Simulation summary

## Pb3TiO4 (space group #6)
r2SCAN+U+rVV10 results
formation enthalpy: -1.87 eV/atom

## Au2MoO4 (space group #15)
r2SCAN results
formation enthalpy: -1.18 eV/atom

## B2 VRu (space group Pm-3m)
r2SCAN results
formation enthalpy: -0.31 eV/atom

## Al4BC (space group #156)
r2SCAN results
formation enthalpy: 0.08 eV/atom

## CoRh2 (space group #62)
r2SCAN results
formation enthalpy: 0.04 eV/atom

## In3WO6 (space group #148)
r2SCAN results
formation enthalpy: -1.77 eV/atom

## TiO(NO3)2 (space group C2/c)
r2SCAN+rVV10 results
formation enthalpy: -1.15 eV/atom

## MgNi3Pd4 (space group #123)
r2SCAN results
formation enthalpy: -0.20 eV/atom

## Li2Ti2VN5 (space group #36)
r2SCAN results
formation enthalpy: -1.33 eV/atom

## Ag2GaAlO4 (space group Pc)
r2SCAN results
formation enthalpy: -1.71 eV/atom

## Ti8Co2CuC8 (space group Cmme)
r2SCAN results
formation enthalpy: -0.76 eV/atom

## RuV2O6 (space group #14)
r2SCAN+U results
formation enthalpy: -2.06 eV/atom

## LaSbTe3 (space group P2/m)
r2SCAN+rVV10 results
formation enthalpy: -1.00 eV/atom

## YRhWO6 (space group #163)
r2SCAN results
formation enthalpy: -2.38 eV/atom

## RbNaCoMnSe3 (space group #5)
r2SCAN results
formation enthalpy: -0.96 eV/atom

## Ir3Pt2P2 (space group #63)
r2SCAN+rVV10 results
formation enthalpy: -0.41 eV/atom

## Ni3Ga3Sn4 (space group #229)
r2SCAN results
formation enthalpy: -0.02 eV/atom

## CaCuMgVSe4 (space group #129)
r2SCAN results
formation enthalpy: -1.12 eV/atom

## Mn2OBr2 (space group #139)
r2SCAN+U+rVV10 results
formation enthalpy: -1.43 eV/atom

## Ti3Ag2Ge3 (space group #12)
r2SCAN results
formation enthalpy: -0.44 eV/atom

## Cr3TeSe2 (space group #63)
r2SCAN+rVV10 results
formation enthalpy: -0.56 eV/atom

## YCuNiS4 (space group Pnma)
r2SCAN+rVV10 results
formation enthalpy: -0.95 eV/atom

## HgMoSe2 (space group R3m)
r2SCAN+rVV10 results
formation enthalpy: -0.55 eV/atom

## Ba2Cu2Se3 (space group #11)
r2SCAN results
formation enthalpy: -1.34 eV/atom